DFT results

When cesium rubidium platinum hydride (CsRbPtH<sub>4</sub>) (I-4m2) is calculated with r²SCAN, the ΔE<sub>f</sub> is -0.47 eV atom⁻¹.